| crystal | space group | case | method | remark | result |
|---|---|---|---|---|---|
| clean (110) face of InAs | - | reaction AsH3(g) → AsH2* + H* (dissociative adsorption; AsH2 goes to the In atom and H to the As atom) at two bonded surface atoms (bare In and bare As), 1.57 nm² supercell | transition-state theory on rev-vdW-DF2//r2SCAN+rVV10 | r2SCAN+rVV10 missed its lab check on barriers | log10 of the rate of crossing the barrier in s⁻¹ (from the gas at 1 Torr, per free site, 400 °C) -2.7; log10 of the rate of crossing the barrier in s⁻¹ (from the gas at 1 Torr, per free site, 550 °C) -1.6; log10 of the rate of crossing the barrier in s⁻¹ (from the gas at 1 Torr, per free site, 700 °C) -0.9; log10 of the rate constant of crossing the barrier in s⁻¹ (from the adsorbed state, 400 °C) 4.2; log10 of the rate constant of crossing the barrier in s⁻¹ (from the adsorbed state, 550 °C) 5.7; log10 of the rate constant of crossing the barrier in s⁻¹ (from the adsorbed state, 700 °C) 6.7 |
| Al2O3 on InGaZnO4 (both amorphous) | - | Ga atom (bonded to 4 O at 1.82 to 1.87 Å; 1.8 Å from the defect's centre; 2.5 Å into the amorphous InGaZnO4 from the interface) at an O vacancy (charge +2; 3.9 Å into the amorphous InGaZnO4 from the interface) in a stack | r2SCAN ΔSCF on HSE06 geometries | atoms' shifts narrowly missed their lab check; one small model of the interface; includes a wider rearrangement of the stack; an unsure alignment | core-level Ga 2p binding-energy shift (relative to the same atom without the defect) 0.01 eV |
| amorphous Ga-Zn mixed oxide with a molar Ga-to-Zn ratio of 1:2 | - | 84 O atoms, undefected host, quenched structure no. 5 | r2SCAN with semicore states | such values missed their lab check; a learned potential made the glass | mean size of the quadrupole coupling C_Q of ¹⁷O (over all) 3.63 MHz; mean size of the quadrupole coupling C_Q of ¹⁷O (over the 43 bonded to 3 metals) 4.71 MHz; mean size of the quadrupole coupling C_Q of ¹⁷O (over the 40 bonded to 4 metals) 2.52 MHz |
| the reaction SiH2I2* → SiH2I* + I* on Si-terminated PtSi(011) (axes b < a < c) precovered with 15.8 Si per nm² | - | 1.58 nm² cell | rev-vdW-DF2 | this method missed its lab check on clean surfaces' barriers; the search may have missed a lower arrangement of the layer; it binds differently on the clean surface | energy of the transition state less that on the clean surface, both relative to the gas 0.10 eV |
| free-standing Hf0.5Zr0.5O2 slab (parent phase: polar orthorhombic Pca21, orientation: (001), cation layers: 6) | - | P along c, Hf and Zr in alternate planes, 1×2 periodicity, 2 OH⁻ on the positive polar surface and 2 H⁺ on the negative polar surface, doping 1 Be_Hf and 1 V_O per 53 Å², dopant sites in the top cation layer of the positive polar surface | r2SCAN on r2SCAN+rVV10 geometries | the same calculation in r2SCAN+rVV10 missed its lab check; includes a lasting rearrangement of the host; the doped film is only metastable with the dopants in the middle; includes a rearrangement of a face with the dopants in the middle | segregation energy from the film's middle (negative if favorable) -1.145 eV per Be |
| amorphous In-Ga-Zn oxide (In:Ga:Zn = 1:4:1) | - | 12 Zn atoms, defect-free, quenched sample 5 | LAK on r2SCAN geometries | such values missed their lab check; a learned potential made the glass | mean size of the quadrupole coupling C_Q of ⁶⁷Zn (over all) 24.0 MHz; mean size of the quadrupole coupling C_Q of ⁶⁷Zn (over the 7 bonded to 4 O) 26.6 MHz; mean size of the quadrupole coupling C_Q of ⁶⁷Zn (over the 5 bonded to 5 O) 20.2 MHz |
| amorphous indium gallium zinc oxide with an atomic ratio of In:Ga:Zn = 2:1:2 | - | Zn atom (bonded to 5 O; 3.25 Å from the defect) at an O vacancy holding two H (charge 0; as two H on metals; the missing O was bonded to 3 In and 1 Zn; nearest metals In at 2.0 Å, Zn at 2.1 Å, In at 2.2 Å, In at 2.3 Å and Zn at 3.6 Å) | r²SCAN | not checked against measurements; a learned potential made the glass; with the core hole its sign may differ | initial-state Zn 1s binding-energy shift (relative to its element's mean in the defect-free film) -0.13 eV; initial-state Zn 1s binding-energy shift (relative to the same atom without the defect) -0.02 eV |
| clean InP(110) | - | reaction Mg(C5H5)2(g) → MgC5H5* + C5H5* (dissociative adsorption; MgC5H5 goes to the In atom and C5H5 to the P atom) at two top atoms that face each other across a trough (bare In and bare P), 1.47 nm² cell | ωB97M-V//r2SCAN+rVV10 | r2SCAN+rVV10 missed its lab check on barriers; a lower path may exist | activation barrier (from an intermediate) 1.73 eV; transition-state energy (relative to the separated reactants) 0.47 eV; reverse barrier (from an intermediate) 0.32 eV; overall barrier (largest rise from any state to a later one) 1.73 eV |
| SnF4(001) facet | - | reaction SnH3* + F* + H2(g) → SnH4* + HF(g) at a top Sn atom (originally bonded to 6 F), 1.65 nm² supercell | HSE06-D3(BJ)//r2SCAN+rVV10 | not checked against measurements; a state may be metastable | reaction energy of the ligand's uptake 1.04 eV |
| amorphous In-Zn mixed oxide with a molar In-to-Zn ratio of 1:2 | - | Zn atom (bonded to 4 O; to 5 O without the defect; 3.95 Å from the defect) at an O vacancy holding one H (charge -1; as H on metal; the missing O was bonded to 2 In and 2 Zn; nearest metals Zn at 1.9 Å, In at 2.1 Å, Zn at 2.4 Å, In at 2.5 Å and Zn at 2.9 Å) | HSE06 on r2SCAN geometries | such values missed their lab check; a learned potential made the glass; it may ionize in a larger cell; metals trap two of the electrons, and in HSE06 such forms are almost never as stable as charge +1; includes a lasting rearrangement of the glass | quadrupole coupling C_Q of ⁶⁷Zn 22.2 MHz |
| monoclinic ZrO2 | P21/c | Mg on Zr's site next to a vacancy of O, charge -1, spin 1/2, on the O site with 3 Zr at a mean 2.09 Å, about C1 symmetry, nucleus: Zr with 7 O at 2.06 to 2.27 Å, 3.4 Å from the atom with the most spin | DD-PBE0 on HSE06 geometries | - | net spin on the atom (in its Voronoi cell) 0.009 electrons |
| S substituting for Si at the metastable form of the coincidence interface of Si-terminated NiSi2(111) with N-terminated TiN(111) | - | substitutional on Si (2.0 Å from the interface plane, one solute per 0.88 nm²), 7:12 commensurate cells, misorientation 10.9°, TiN strains -2.8% and -2.8% | r²SCAN | not checked against measurements; an idealized interface, with no sites tried inside the TiN; the clean interface may be only metastable; the solute relaxes over 1 Å off that site | segregation energy from a substitutional site in bulk NiSi2 (negative if bound) -1.03 eV |
| ZnInGaO4 | R3m | Co_In center, ordered cell, defect charge +1, 1 unpaired e⁻, free-carrier scattering omitted, isotropic average | PBEsol (partly with r2SCAN force constants) + T-matrix and Boltzmann transport | the same calculation in r2SCAN missed its lab check on dopants that give free carriers; the defect's scattering is probably a little low; leaves out scattering by the defect's spin or reorientation; the change in the bonds probably reaches beyond the atoms calculated; the real, disordered material conducts heat much less well; sensitive to a small gap between the defect's levels | lattice thermal conductivity at 300 K (1e17 defects/cm³) 22.7 W/(m K); lattice thermal conductivity at 300 K (1e18 defects/cm³) 22.7 W/(m K); lattice thermal conductivity at 300 K (1e19 defects/cm³) 22.4 W/(m K); lattice thermal conductivity at 300 K (1e20 defects/cm³) 19.9 W/(m K); lattice thermal conductivity at 300 K (1e21 defects/cm³) 12.5 W/(m K) |
| CsCl-type RuAl Σ3 (111)[1-10] symmetric tilt boundary with Ni replacing Al | - | solute coverage 1.62 atoms/nm² | r²SCAN | not checked against measurements | segregation energy from the same sort of site in bulk RuAl (negative if bound) (most stable site) -0.32 eV |
| a-HfSiO4 | - | reaction Hf-O + HBr → Hf-Br + H-O of one molecule with one Hf-O bond, one site picked for a low-lying product, d(Hf–O) = 1.95 Å, ∠Hf–O–Hf = 107°, attacked Hf bound to 6 O, leaving O to 2 Hf | PBE0-D3(BJ) on r2SCAN+rVV10 geometries | the same calculation in r2SCAN+rVV10 missed its lab check on reaction energies; a learned potential made the glass; other bonds change too; the search is unsure in glasses with a metal; the molecule splits at another bond first; the attacked bond doesn't fully break | reaction energy (from the free gas and the empty glass, negative if favourable) -1.45 eV |
| Aurivillius-phase SrBi2Ta2O9 | Cmc2_1 | Li_Bi center | r2SCAN with HSE06 band edges | a further charge may be stable | highest stable charge 3 e |
| Nb4N3 | I4/mmm | Bi migration by the vacancy mechanism, on Nb's site, paired with a vacancy of Nb | r²SCAN | this method missed its lab check | activation energy of diffusion at a fixed vacancy concentration 3.17 eV |
| tetragonal (P42/nmc) Hf0.5Zr0.5O2 with uncompensated vacancies on 1.56% of the O sites | - | clamped to the polar phase's (111) plane at +2% biaxial strain, in its own lowest orientation, one quasi-random Hf16Zr16O63 cell | r2SCAN+rVV10 | this method missed its lab check; the tetragonal cell is distorted, and is tetragonal only on average | energy relative to the polar Pca21 film 33.0 meV per formula unit |
| Si3H8(ads) → SiH3SiH2(ads) + SiH3(ads) on the Si-terminated (111) surface of NiSi2 at a CO precoverage of 7.8 nm⁻² | - | supercell area of 1.15 nm² | RPBE//rev-vdW-DF2 | the layer has a lower arrangement that the search missed; counts from the reactant's rearranged layer; the top may be too high, as its layer is in a higher form than the reactant's; the layer is metastable; only an estimate, as no saddle converged | energy of the transition state relative to the gas-phase reactant 2.93 eV; energy of the transition state less that on the clean surface, both relative to the gas 1.58 eV |
| amorphous In-Zn oxide (In:Zn = 1:1) | - | O atom (bonded to 1 In and 3 Zn; 2.76 Å from the defect) at an O vacancy holding two H (charge +2; as one H on metal and a hydroxyl; the missing O was bonded to 3 In; nearest metals In at 1.9 Å, In at 2.3 Å, In at 2.7 Å, Zn at 3.3 Å and Zn at 3.4 Å) | r²SCAN | such values missed their lab check; a learned potential made the glass; includes a lasting rearrangement of the glass | quadrupole coupling C_Q of ¹⁷O 1.22 MHz; field-gradient asymmetry η 0.20 |
| a-GeSe2 | - | reaction Se-Se + CH3OH → Se-OCH3 + H-Se of one molecule with one Se-Se bond, at one 2.35 Å bond picked as typical, with the attacked Se bonded to 1 Se and 1 Ge, and the leaving Se to 1 Se and 1 Ge at an angle of 100° to the bond, in the product | r2SCAN+rVV10 | a learned potential made the glass | Bader charge of the attacked Se 0.26 e; Bader charge of the leaving Se -0.16 e; Bader charge of the molecule's O -1.00 e; Bader charge of the transferred H -0.05 e |
| wurtzite GaN | P6_3mc | Sn_Ga–Li_Ga, charge -1, atom: Sn with 4 N at 1.99 to 2.09 Å, part of the defect | HSE06 ΔSCF on r2SCAN geometries | such values missed their lab check, which had only other elements | core-level Sn 3d binding-energy shift (relative to Sn on Ga's site at charge +1) -0.96 eV |
| o-HfO2 | Pca2_1 | O_i–Si_Hf, charge -1, spin 1/2, about C1 symmetry, nucleus: O with 3 Hf at 2.03 to 2.14 Å, 4.55 Å from the atom with the most spin | DD-PBE0 on HSE06 geometries | this charge is never the stable one; the electron may be partly the host's own | isotropic ¹⁷O hyperfine coupling a -4.35 MHz; axial ¹⁷O hyperfine coupling b (A∥ = a + 2b) -3.15 MHz; quadrupole coupling eQVzz/h of ¹⁷O 1.79 MHz; net spin on the atom (in its Voronoi cell) 0.017 electrons |
| Ni2Si | Pnma | Pd_Si center, chemical potentials bounded by the elemental phases or spontaneous vacancy formation, competing compounds not considered | optB86b-vdW on r2SCAN geometries | not checked against measurements | solution energy (Ni-rich, Pd from bulk Pd) 0.13 eV; solution energy (Si-rich, Pd from bulk Pd) 1.74 eV |